## Sc$_{2}$YAlO$_{6}$ [P$\bar{6}$m2]
PBEsol results
ΔH$_{f}$: -3.31 eV per atom

## NaKHgTe$_{2}$ [P$\bar{4}$m2]
PET-OMAD-S (machine-learned potential) results
ΔH$_{f}$: -0.44 eV per atom

## Sr$_{2}$HfPbO$_{6}$ [I4/m]
revTPSS results
remark: doubtful: it includes the strain energy of another functional's geometry
ΔH$_{f}$: -2.59 eV per atom

## Sc2Al2BN5 [R3m]
PET-MAD-S 1.6 (machine-learned potential) results
ΔH$_{f}$: -1.28 eV per atom

## Fe4CoNi2 [R-3m]
AM05 results
remark: doubtful: it includes the strain energy of another functional's geometry
ΔH$_{f}$: 0.08 eV per atom

## AuCu [Pm$\bar{3}$m]
PBE results
ΔH$_{f}$: -0.04 eV per atom
experiment: AuCu (phase not stated): formation enthalpy -4.46 kcal/mol (298.15 K)

## SrCaZr2O6 [Pmm2]
SevenNet-l3i5 (machine-learned potential) results
ΔH$_{f}$: -3.16 eV per atom

## Hg$_{3}$Se$_{2}$Te [Imm2]
PBEsol results
ΔH$_{f}$: -0.18 eV per atom

## AsCl3 [P212121]
rVV10 results
remark: doubtful: it includes the strain energy of another functional's geometry
ΔH$_{f}$: -0.86 eV per atom

## Ta$_{3}$NbC$_{4}$ [Pmm2]
PBE results
ΔH$_{f}$: -0.23 eV per atom

## SiTiN$_{2}$F$_{2}$ [Cmmm]
PBE+D3(BJ) results
ΔH$_{f}$: -1.60 eV per atom

## corundum-type In$_{2}$O$_{3}$ [R$\bar{3}$c]
RPBE results
remark: doubtful: it includes the strain energy of another functional's geometry
ΔH$_{f}$: -1.36 eV per atom
experiment: formation enthalpy -1.9193 eV/atom (α, 298 K)

## Ta$_{3}$MoSi$_{4}$ [Pm]
SCAN results
remark: doubtful: it includes the strain energy of another functional's geometry
ΔH$_{f}$: -0.29 eV per atom

## La$_{2}$FeO$_{4}$ [Cmce]
PBE+U results
ΔH$_{f}$: -3.13 eV per atom

## BaTiO$_{2}$S [P4/mmm]
MACE-MPA-0 (machine-learned potential) results
ΔH$_{f}$: -2.49 eV per atom

## Th$_{3}$Si$_{2}$ [P4/mbm]
r2SCAN results
ΔH$_{f}$: -0.69 eV per atom
experiment: formation enthalpy -0.5906 eV/atom (tetragonal, 298 K)

## ZrGe4SiN8 [C2/m]
PBEsol results
remark: doubtful: it includes the strain energy of another functional's geometry
ΔH$_{f}$: -0.39 eV per atom

## Ag$_{2}$Cu$_{2}$SeTe [P4mm]
r²SCAN+rVV10 results
ΔH$_{f}$: -0.05 eV per atom

## Cd$_{2}$Bi$_{2}$Se$_{5}$ [P$\bar{3}$m1]
rev-vdW-DF2 results
ΔH$_{f}$: -0.44 eV per atom

## CdZnTe$_{2}$ [P6$_{3}$mc]
PBE results
ΔH$_{f}$: -0.44 eV per atom

## W$_{3}$MoSe$_{4}$Te$_{4}$ [P3m1]
PW91 results
remark: doubtful: it includes the strain energy of another functional's geometry
ΔH$_{f}$: -0.33 eV per atom

## CuMgS2 [P-4m2]
LDA results
ΔH$_{f}$: -0.82 eV per atom

## NaCuBr2 [R-3m]
PBEsol results
ΔH$_{f}$: -0.90 eV per atom

## Pb$_{3}$CdSn$_{2}$Te$_{6}$ [Cmmm]
r2SCAN results
ΔH$_{f}$: -0.40 eV per atom

## K$_{2}$PbSnIBr$_{5}$ [Pmmm]
vdW-DF-C09 results
remark: doubtful: it includes the strain energy of another functional's geometry
ΔH$_{f}$: -1.44 eV per atom

## Sc$_{2}$Ni$_{2}$N$_{3}$Cl$_{3}$ [P$\bar{6}$m2]
PET-OMat-S (machine-learned potential) results
ΔH$_{f}$: -0.66 eV per atom

## TaVCo$_{6}$ [P$\bar{6}$m2]
AM05 results
remark: doubtful: it includes the strain energy of another functional's geometry
ΔH$_{f}$: -0.23 eV per atom

## Ti$_{3}$C$_{2}$ [R3m]
PBE results
ΔH$_{f}$: -0.76 eV per atom

## HfTaCSi [R3m]
LDA results
remark: doubtful: it includes the strain energy of another functional's geometry
ΔH$_{f}$: -0.60 eV per atom

## Cu$_{2}$ZnSnSe$_{4}$ [I$\bar{4}$2m]
SCAN results
remark: doubtful: it includes the strain energy of another functional's geometry
ΔH$_{f}$: -0.41 eV per atom
experiment: Cu2ZnSnSe4 (I-4): formation enthalpy -391.91 kJ/mol, or -0.50773 eV/atom (298 K, calorimetry from elements)

## B$_{5}$AlN$_{3}$Sb$_{3}$ [Pm]
r2SCAN results
remark: doubtful: it includes the strain energy of another functional's geometry
ΔH$_{f}$: 0.21 eV per atom

## Li$_{2}$SrMgAsPO$_{8}$ [P3]
PBEsol results
ΔH$_{f}$: -2.43 eV per atom